Computed values

ThNi2P2 [P4/nmm] was studied in PBEsol (remark: without LO-TO splitting), where its highest Γ-point phonon frequency equals 347 cm^-1. Within PBE, cubic ordered GaAs₀.₇₅P₀.₂₅ [P4̄3m] is found to have an average volume per atom of 23.0 Å3/atom. Within WC, tetragonal Ba₃Hf₃Al₂ [P4̄m2] (at 6 gigapascals) is found to have a near-Fermi-level density of states (DOS, window half-width ≈ 0.2 eV) of 1.144 states/eV per atom. tetragonal NaFeRhF₆ [P4₂nm] was studied in PBE+U, where its average volume per atom equals 13.2 Å3/atom. Within LDA, WC-type niobium(III) nitride (ε_biax = +0.75% in the (0001) plane) is found to have a lowest q = 0 optical phonon frequency ν_opt (minus sign if imaginary) of 533.3 cm^-1. In experiments on unstrained LiCl (NaCl structure, Fm-3m), the band gap is 9.5 eV (approximate value). rocksalt lithium chloride [Fm3̄m] (ε_biax = +4.5% in the (110) plane) was studied in LDA, where its theoretical E_gap equals 5.93 eV. Within revPBE, Sc2Fe17C3 [R-3m] (+1.2% uniaxial strain along [0001]) is found to have a magnetic moment per atom of 1.34 μB per atom. rhombohedral Ni₂HfTiO₆ [R3] (ε_biax = +1.6% in the (0001) plane) was studied in LDA+U, where its magnetic moment per atom equals 0.40 μB per atom. Within rev-vdW-DF2, hexagonal TiReTe₄ [P6̄m2] (at 2 gigapascals) (remark: doubtful) is found to have a maximum local spin moment of 0.144 Bohr magnetons. rhombohedral LaY₄As₅ [R3̄m] was studied in SevenNet-0 (machine-learned potential) (remark: without LO-TO splitting), where its highest Γ-point phonon frequency equals 184 cm^-1. FeNi2O4 [Fd-3m] (+1.5% biaxial strain in the (001) plane) was studied in WC (remark: doubtful), where its near-Fermi-level density of states (DOS, window half-width ≈ 0.4 eV) equals 0.765 states/eV per atom, its energy difference ΔE with respect to the unstrained lattice equals 1.198 meV atom⁻¹ and its average in-plane stress (σxx + σyy)/2 (tensile > 0) equals 1.688 GPa. calcite-type FeBO3 [R-3c] was studied in PBEsol (remark: not the ground state), where its lowest q = 0 optical phonon frequency ν_opt (minus sign if imaginary) equals 196.1 cm^-1. C15 ScAl2 [Fd-3m] was studied in PBEsol, where its average volume per atom equals 17.8 Å3/atom. orthorhombic PtAuSn₈ [C222] ((010) in-plane biaxial strain of +2.4%, no out-of-plane cell relaxation) was studied in PBE, where its energy difference ΔE with respect to the unstrained lattice equals 10.27 meV atom⁻¹ and its average in-plane stress (σxx + σyy)/2 (tensile > 0) equals 2.641 GPa. Within r²SCAN, ZrSiN2O [Cc] (on the lattice of GeSiN2O) is found to have a mean nearest-neighbor separation of 1.700 angstrom and a mean Zr-site bond distance (CN = 4) of 2.052 angstrom. Within PBE, AgCu2Al [P-6m2] is found to have an average electron speed at the Fermi level of 9.489 10⁵ m/s.